Calculated properties

a bilayer of WSSe (S-W-Se from the bottom) on WSSe (Se-W-S from the bottom) in AbA BcB stacking, under a vertical pressure of 2 GPa, sites lettered from the bottom, anions in capitals / rev-vdW-DF2 with spin-orbit coupling (remark: not checked against measurements) / energy difference between the two topmost valence bands at K 113 meV / ⟨φ⟩_top − ⟨φ⟩_bottom (layer averages of the electrostatic potential at the atoms) -102.2 mV